## BiCu3S3 (space group P212121), interstitial H, in the growth that favours it most
r²SCAN with HSE06 band edges results
defect formation energy at mid-gap: 1.63 eV

## clinoenstatite (magnesium metasilicate), point defect Si(Mg), Wyckoff position 4e at (0.24, 0.01, 0.46)
DFT-HSE06 results
remark: further charges may be stable
no-phonon line energy for hole trapping by the defect in charge state +1: 4.09 eV
structural relaxation energy after a defect of charge +1 captures a hole: 2.23 eV
average phonon energy for hole capture in charge state +1: 68 meV
lower-bound Huang-Rhys factor for capture of a hole by the defect with charge +1: 32.9
classical energy barrier for hole capture by multiphonon emission at charge +1: 0.38 eV
emission maximum assuming radiative hole capture by a center of charge +1: 1.85 eV